| crystal | case | method | remark | log10 of the uptake rate ratio of W(110) to SiOCH at 150 °C | log10 of the uptake rate ratio of W(110) to SiOCH at 250 °C | log10 of the uptake rate ratio of W(110) to SiOCH at 350 °C |
|---|---|---|---|---|---|---|
| bare W(110) versus methylated amorphous SiO2 (a model of SiOCH), with 2.8 Si-CH3 and 1.4 OH per nm² | initial uptake of tetrakis(dimethylamido)hafnium after the inhibitor 3-hexyne (100 Pa; a full layer wherever it stays), precursor partial pressure 10 Pa | transition-state theory on rev-vdW-DF2//r2SCAN+rVV10 (no better than guessing on published processes) | this method missed its lab check on sticking probabilities; first steps on ideal surfaces, not a film's selectivity; one patch of a glass that a learned potential made; the slab may have a lower form; this approach missed its lab check on selectivity; uptake on SiOCH may be too high; uptake on W(110) is rough | -23.7 | -21.2 | -19.5 |